Ti2N (space group P4_2/mnm), interstitial chlorine atom, most stable, Cl-for-N kick-out, Cl surrounded by 6 Ti, host N relaxed off lattice sites | DFT-r2SCAN | Cl vibrational energy ħω (lowest of three modes, frozen host lattice): 44 meV | energy quantum of the second-highest of the three localised chlorine vibrations with the host held fixed: 49 meV | energy of the highest of the three local vibrational modes of Cl in a frozen host lattice: 52 meV
Si(111), with one H on each top Si atom, then modified (H replaced by I: 7.8 per nm²), recoil ejection of SiI from the surface, kick along the outward normal to the group SiI as a whole, which has 3 Si-Si bonds to the surface and whose Si lies 2.45 Å below the highest atom, 1.15 nm² cell at 0 K, one trajectory after a recoil of 29.07 eV | r2SCAN molecular dynamics | ΔE_pot(t = 8.79 fs): 0.77 eV | ΔE_pot(t = 17.8 fs): 2.31 eV | ΔE_pot(t = 26.89 fs): 3.54 eV | ΔE_pot(t = 36.05 fs): 4.38 eV | ΔE_pot(t = 45.33 fs): 5.04 eV | ΔE_pot(t = 54.75 fs): 5.75 eV
gas-phase ion-pair formation e⁻ + RhCp(CO)(thf) → RhCp(CO)⁻ + THF⁺ + e⁻, thf: tetrahydrofuran | ωB97M-V//ωB97X-D3(BJ) (remark: not checked against measurements) | thermochemical threshold at 0 K: 8.76 eV
TiN (space group Fm-3m), vacancy-mediated migration of rhodium, N sublattice, paired with V_N, rich limits at the elemental references or the onset of spontaneous vacancy formation, other compounds not considered | optB86b-vdW on r2SCAN geometries (remark: the same calculation in r2SCAN missed its lab check; diffusion in real samples may be far faster) | activation energy of diffusion with equilibrium vacancies, Ti-rich: 3.32 eV | activation energy of diffusion with equilibrium vacancies, N-rich: 5.83 eV
amorphous In-Zn-O with In:Zn = 5:1, O atom (of a hydroxyl; neighbours In at 2.15 Å (which has 5 O), In at 2.23 Å (5 O), In at 2.44 Å (6 O); H at 0.983 Å; 0.98 Å from the defect) at interstitial H (charge +1; as a hydroxyl; nearest metals In at 2.6 Å, In at 2.8 Å, In at 2.9 Å, In at 2.9 Å and In at 3.1 Å), spectral broadening 1 eV, measured ZnO peak used as the energy calibration standard | r2SCAN with half a core hole (remark: such values missed their lab check; a learned potential made the glass) | O K-edge absorption threshold (taken at a cross-section of 0.25 Mb): 533.15 eV | E_centroid (O K-edge XAS, 528–548 eV): 539.88 eV | O K-edge XAS peak position (1st of 3 peaks): 535.3 eV | E_peak (O K-edge XAS, 2nd of 3 peaks): 539.9 eV | oxygen K-edge NEXAFS peak position (3rd peak out of 3): 545.7 eV
4H-SiC (space group P6_3mc), complex of silicon on the carbon site and chlorine incorporated on the carbon sublattice, 4H polytype, charge +2, Cs symmetry, local vibrational mode: the highest of 2, in a phonon gap | DFT-r2SCAN (remark: its lab check passed, but had no case like this) | harmonic vibrational wavenumber: 700 cm-1 | wavenumber ν̃ in the harmonic approximation (Si-30 replacing Si-28 on the defect's Si site): 689 cm-1
H-passivated Si0.5Ge0.5(100)-2×1 surface with one H atom per dimer atom, band of the antisymmetric Hf-N stretch of N bonded to two C and Hf (mixed with the rock of CH3 bonded to C; one mode per cell) at the reacting site after the step Si-H* + Hf(NEtMe)4 → Si-Hf(NEtMe)3* + HNEtMe, 1.2 nm² surface cell | rev-vdW-DF2 (remark: one random arrangement of the alloy; the product may have lower forms) | ω_harm: 563 cm-1
Si3Ge (P-4m2) with Bi on 3.12% of the Ge sites (3.8×10²⁰ cm⁻³), ordered alloy, periodic array of neutral dopants, at the undoped r2SCAN lattice, no spin-orbit coupling | LAK on r2SCAN geometries (remark: not checked against measurements) | undoped-host energy of the Γ–Z conduction valley 0.33 of the way from Γ toward Z, measured from the CBM: 0.156 eV | change on doping in the energy of the conduction valley at 0.33 of the way from Γ to Z relative to the band edge: 0.102 eV
hydroxylated α-Al2O3(0001), with 15.3 bridging OH per nm², surface O atom (bonded to H and 2 Al, and to Hf of the adsorbate; donating 2 H bonds to O; level with the adsorbate-free surface's top heavy atom; one of 2 alike) beside the adsorbed product of the step O-H* + Hf(NEtMe)4 → O-Hf(NEtMe)3* + HNEtMe, coverage 0.73 per nm² | r2SCAN on r2SCAN+rVV10 geometries (remark: the product may have lower forms) | Bader atomic charge q(O) in the electronic ground state: -1.50 e | q_Bader(O) with the core hole (hole charge included): -1.10 e | range of initial-state O 1s core-level shifts among like atoms (max − min): 0.25 eV
zinc-blende ZnS, chromium incorporated on the zinc sublattice, most stable configuration of each charge state | DD-r2SCAN (remark: not checked against measurements) | P_min (q = 0), lowest principal value of the elastic dipole tensor Pij (P > 0 for expansion): 0.2 eV | intermediate principal elastic dipole component, charge 0 (sign convention: positive = expansive): 3.3 eV | elastic dipole tensor, max. principal value (q = 0, > 0 for expansion): 3.3 eV
clean (111) surface of iridium, C atom (in CO; bonded to O, and to Ir of the surface; one of 2 alike) of reacted dicobalt hexacarbonyl tert-butylacetylene (split into C10H9Co2O4 (on Ir), 2 × CO (on Ir) and H (on Ir)), areal coverage of 0.63 per square nanometer | PBEsol ΔSCF on r2SCAN+rVV10 geometries (remark: not checked against measurements; other products may be lower) | core-level C 1s binding-energy shift (relative to C bonded to O and Co in gaseous CCTBA, a mean over 6 such atoms, after adding the adsorbate-free surface's work function): -1.30 eV
gaseous TaCl4(NEtMe), name: tetrachloro(ethylmethylamido)tantalum | G0W0@ωB97X-D3(BJ)//ωB97X-D3(BJ) (remark: not checked against measurements) | ionisation energy of occupied level 7, counted from the highest, degenerate levels grouped: 13.5 eV | ionisation energy of occupied level 8, counted from the highest, degenerate levels grouped: 13.7 eV | ionisation energy of occupied level 9, counted from the highest, degenerate levels grouped: 13.8 eV | ionisation energy of occupied level 10, counted from the highest, degenerate levels grouped: 14.2 eV | ionisation energy of occupied level 11, counted from the highest, degenerate levels grouped: 14.8 eV | ionisation energy of occupied level 12, counted from the highest, degenerate levels grouped: 15.2 eV
sulfur at the coincidence-lattice interface of ruthenium (0001) with the nitrogen-terminated (111) face of TiN, substituting on the most compressed Ru site, one solute atom per 1.01 nm², matched at 16:13 surface cells, rotated by 13.9°, TiN strained by 0.3% and 0.3% | DFT-r2SCAN (remark: not checked against measurements; an idealized interface, with no sites tried inside the TiN) | segregation energy from substitutional solution in bulk ruthenium (negative when the solute is bound): -1.56 eV
a single Pd adatom on monolayer WSe2 | transition-state theory on rev-vdW-DF2 with r2SCAN+rVV10's prefactor (remark: the same calculation in r2SCAN+rVV10 missed its lab check on barriers) | hopping rate per path in the easiest direction at 25 °C: 5.1e+07 s⁻¹ | hopping rate per path in the easiest direction at 100 °C: 5.1e+08 s⁻¹ | hopping rate per path in the easiest direction at 250 °C: 7e+09 s⁻¹ | hopping rate per path in the easiest direction at 400 °C: 3e+10 s⁻¹
polar orthorhombic Pca21 phase of Hf0.5Zr0.5O2 codoped with nitrogen on 3.12% and fluorine on 3.12% of the anion sites, unstressed, disorder represented by a single Hf16Zr16O60N2F2 quasirandom cell | DFT-HSE06 (remark: not checked against measurements) | K_VRH: 217 GPa | shear modulus (Voigt–Reuss–Hill average): 112 GPa
NbB2 (space group P6/mmm), vacancy-mediated migration of gallium, Nb-site substitutional–vacancy pair, vacancy also on the Nb site | DFT-r2SCAN (remark: not checked against measurements; the ideal crystal is unstable in this method) | impurity–vacancy binding energy (positive if attractive): 0.51 eV
zircon-type ZrSiO4, complex of an interstitial hydrogen atom and lanthanum incorporated on the zirconium sublattice, charge -1, spin 1/2, about C1 symmetry, nucleus: O with 1 Si at 1.60 Å and 2 Zr at 2.15 to 2.20 Å, 2.15 Å from the atom with the most spin | r2SCAN on HSE06 geometries (remark: this charge is never the stable one; in a test radical the isotropic part was over 25% off the all-electron value) | Fermi contact hyperfine coupling a_iso of ¹⁷O: 1.07 MHz | ¹⁷O dipolar hyperfine coupling T (A∥ = a_iso + 2T): -1.65 MHz
α-cristobalite SiO2(101) with 4.9 single silanols per nm², band of the Si-O stretch of OH bonded to Si (mixed with the motion of the slab's own bonds; the higher in wavenumber of 2 such; 3 modes per cell) at the reacting site before the step O-Hf(C5H5)2Cl* + H2O → O-Hf(C5H5)2(OH)* + HCl (earlier: HfCp2Cl2 binds at O-H and loses Cl as HCl), 1.6 nm² cell | rev-vdW-DF2 (remark: such values missed their lab check in r2SCAN+rVV10) | harmonic band position averaged over modes with intensities as weights: 929 cm-1
amorphous 2:1:2 indium-gallium-zinc oxide, In atom (bonded to 5 O; to 6 O without the defect; 2.62 Å from the defect) at an O vacancy (charge 0; the missing O was bonded to 3 In and 1 Zn; nearest metals In at 1.7 Å, Zn at 1.8 Å, In at 2.1 Å, In at 2.6 Å and Zn at 3.5 Å) | DFT-r2SCAN (remark: such values missed their lab check, which had only other elements; a learned potential made the glass) | ¹¹⁵In quadrupolar coupling constant C_Q: 175 MHz | quadrupolar asymmetry parameter ηQ: 0.42
oxidation of the Si-Si bond of Si(SiH3)2F-SiH3 (Si cluster model) by peracetic acid(aq) with HF(aq), 3 extra explicit H2O, preassociated etchant at 1 mol/L, multistep oxidation | PBE0-D3(BJ)/SMD//B3LYP-D4 (remark: this method missed its lab check) | G(reactant complex) − G(separated reactants) at 25 °C: 23.1 kJ mol⁻¹ | G(adduct intermediate) − G(separated reactants) at 25 °C: 44.0 kJ mol⁻¹ | ΔG(TS2) vs. separated reactants (Si–O forming, Si–Si and O–O breaking, 3 H transfers, 25 °C): 70.0 kJ mol⁻¹ | ΔGPC relative to isolated reactants (T = 25 °C): -475.6 kJ mol⁻¹
hexagonal GaN, complex of lithium incorporated on the gallium sublattice and iron incorporated on the gallium sublattice, charge +1, spin 3, about Cs symmetry, nucleus: Fe with 4 N at 1.84 to 1.95 Å, part of the defect and with the most spin | PBEsol on HSE06 geometries (remark: transition-metal guests' couplings missed their lab check; may be spin-contaminated; not a gapped ground state in this method; the orbital term is left out, and may be large) | ⁵⁷Fe Fermi contact coupling: -7.59 MHz | anisotropic ⁵⁷Fe hyperfine coupling constant b (A∥ = a + 2b): -1.45 MHz
Cu (space group Fm-3m), Pd impurity on the (100) surface, (9 -1 1) vicinal slab, no reconstruction, steps ∥ [011], terraces 11.4 Å across, 1 Pd/7.6 Å of step, Pd-for-Cu substitution in the surface layer at mid-terrace | DFT-PBEsol (remark: converged only to about 0.04 eV) | work-function shift Δφ with respect to the clean surface: 0.08 eV
amorphous Ga-Zn oxide (Ga:Zn = 1:5), Zn atom (bonded to 4 O; 3.00 Å from the defect) at an O vacancy (charge +2; the missing O was bonded to 4 Zn; nearest metals Zn at 2.1 Å, Zn at 2.4 Å, Zn at 2.5 Å, Zn at 2.5 Å and Zn at 3.0 Å) | DFT-r2SCAN (remark: such values missed their lab check; a learned potential made the glass) | electric quadrupole interaction constant C_Q(⁶⁷Zn): 24.9 MHz | quadrupolar asymmetry parameter ηQ: 0.59
clean (110) surface of tungsten, W atom (in F4W; bonded to 4 F, and to W of the surface) of the adsorbed product of the step WF5* → WF4* + F* (earlier: WF6 dissociates at its bond to F), areal coverage of 0.88 per square nanometer | r2SCAN on r2SCAN+rVV10 geometries (remark: the product may have lower forms) | Bader atomic charge q(W) in the electronic ground state: 1.64 e | q_Bader(W) with the core hole (hole charge included): 1.27 e | Bader electrons gained by the adsorbate upon core-hole creation (overestimates the charge transfer): 1.27